Computed values

| Crystal | Symmetry | Functional | Result |
|---|---|---|---|
| In3Se | R-3m | r2SCAN+rVV10 | volume 26.1 Å³/atom |
| Al3MgZr12 | No. 123 | DFT-r2SCAN | wavelength (dip in reflectance) 410 nm; reflectance (dip in reflectance) 53 % |
| As12Ru4Y | No. 204 | DFT-r2SCAN | mean Bader basin volume (Y) 16.3 Å³; mean Bader basin volume (Ru) 16.5 Å³; mean Bader basin volume (As) 18.9 Å³ |
| CuNi | No. 51 | DFT-r2SCAN | states at the Fermi level per eV per atom of its element (Ni 3d) 1.18; states at the Fermi level per eV per atom of its element (Cu 3d) 0.21 |